crystal  space group  theory  result
SrGeO3  C2/c, No. 15  r²SCAN  mean onsite force constant of the strontium atoms 123 N/m; mean onsite force constant of the germanium atoms 569 N/m; mean onsite force constant of the oxygen atoms 236 N/m
Cu2O3  Ia-3, No. 206  r²SCAN  mean onsite force constant of the copper atoms 273 N/m; mean onsite force constant of the oxygen atoms 180 N/m
NiRe2O8  C2/m, No. 12  r2SCAN+U+rVV10  mean onsite force constant of the nickel atoms 194 N/m; mean onsite force constant of the rhenium atoms 1267 N/m; mean onsite force constant of the oxygen atoms 326 N/m
Sr2Cu2ZrSe5  C2/m, No. 12  r²SCAN  mean onsite force constant of the strontium atoms 60 N/m; mean onsite force constant of the copper atoms 66 N/m; mean onsite force constant of the zirconium atoms 103 N/m; mean onsite force constant of the selenium atoms 104 N/m